Calculated properties

Q: What does r²SCAN give for 10H-silicon carbide (P3m1, no. 156) (biaxially strained by +0.5% in the (10-10) plane)?
A: The static dielectric constant is 10.0.
As measured, unstrained SiC (phase not stated) has a static permittivity of 9.7 (substrate material).